Simulation summary

Compound & Case & Method & Remark & Result \\
\hline
substitutional Sn on one Al site 5.8 Å below the Al-terminated RuAl(100) surface & - & BEEF-vdW on rescaled rev-vdW-DF2 geometries & the same calculation in rev-vdW-DF2 missed its lab check on pure metals & substitution energy E_sub (Sn from solid α-Sn, Al to solid Al) 1.40 eV \\
amorphous InGaZnO_x (In/Ga/Zn molar ratio 1/3/6) & Zn atom (bonded to 4 O; 3.87 Å from the defect) at an O vacancy (charge +2; the missing O was bonded to 1 Ga and 3 Zn; nearest metals Zn at 2.0 Å, Zn at 2.5 Å, Zn at 2.7 Å, Ga at 2.8 Å and Ga at 3.1 Å) & r²SCAN & such values missed their lab check; a learned potential made the glass; includes a lasting rearrangement of the glass & C_Q (e²qQ/h) of ⁶⁷Zn -24.3 MHz; η (EFG) 0.85 \\
dried amorphous SiO2, with strained, exposed Si and 1.4 free OH per nm² & surface O atom (bonded to Si, and to Hf of the adsorbate; 0.9 Å below the adsorbate-free surface's top heavy atom; one of 3 alike) beside reacted Hf(NEtMe)4 (split into C6H16HfN2 (on O and Si) and 2 × C3H8N (on Si)), coverage 0.69 per nm² & PBEsol ΔSCF on r²SCAN+rVV10 geometries & its lab check passed, but had no case like this; one small patch, and a learned potential made the glass; the surface is metastable, as it has a lower form; other products may be lower & binding energy Eb of the oxygen 1s level with respect to the vacuum level of the surface without adsorbates (calibrated to one measured line) 536.37 eV; oxygen 1s core-electron binding energy shift (ΔCEBE) from the same level in the substrate -1.81 eV \\
step from cyclo[C(CHCH)CCHCHCHCH]* and O* (initial state) to cyclo[C(CCH)CCHCHCHCH]* and OH* (final state) on the Ru(101̄5) facet & - & harmonic transition-state theory on r²SCAN+rVV10//rev-vdW-DF2 & the same calculation in rev-vdW-DF2 missed its lab check on barriers & log10 of the forward rate constant in s⁻¹ at 200 °C, per site at unit coverages -1.2; log10 of the forward rate constant in s⁻¹ at 300 °C, per site at unit coverages 1.3; log10 of the forward rate constant in s⁻¹ at 400 °C, per site at unit coverages 3.1; log10(k_rev/s⁻¹) at 300 °C, per site at unit coverages 1.0 \\
otherwise H-passivated Si(110) surface & reaction F* + H* → HF(g) (recombinative desorption) at two bonded surface atoms (Si-F and Si-H), 1.25 nm² supercell & rev-vdW-DF2//r²SCAN+rVV10 & r2SCAN+rVV10 missed its lab check on barriers & E_act 2.89 eV; barrier for the back reaction of the adsorbed products 0.11 eV; ΔE‡_overall, largest rise from any state to a subsequent one, desorption step included 3.01 eV \\
AlH2Cl adsorbed on Al/Co-terminated CoAl(110) & - & optB88-vdW//rev-vdW-DF2 & the same calculation in rev-vdW-DF2 missed its lab check & adsorption energy (negative values indicate binding) -3.34 eV; E_f [reference phases: Al(s), HCl(g), H₂(g)] -3.73 eV \\
the reaction SiHF2* → SiF2* + H* on Si-terminated NiSi2(111) & - & rev-vdW-DF2 & - & silicon-hydrogen distance in the activated complex (bond being broken) 1.77 Å; magnitude of the imaginary vibrational wavenumber at the saddle point, slab kept rigid 133 1/cm; net charge on the adsorbate at the saddle point (Bader partitioning) -0.47 e; zero-point vibrational energy correction to the forward reaction barrier -0.06 eV \\
amorphous InGaZnO₄ quenched at 270 K/ps & In atom (with a share of the trapped electrons; neighbours O at 2.10, 2.17, 2.20 and 2.34 Å; nearest metal In at 2.80 Å; 3.9 Å from the defect) at interstitial H (charge -1; as a hydroxyl; nearest metals Zn at 2.5 Å, In at 2.7 Å, Ga at 2.9 Å, In at 3.0 Å and In at 3.0 Å) & r²SCAN & such values missed their lab check, which had only other elements; a learned potential made the glass; it may ionize in a larger cell; metals trap two of the electrons, and in HSE06 such forms are almost never as stable as charge +1 & ¹¹⁵In NMR quadrupolar coupling parameter C_Q 319 MHz; η (EFG) 0.78 \\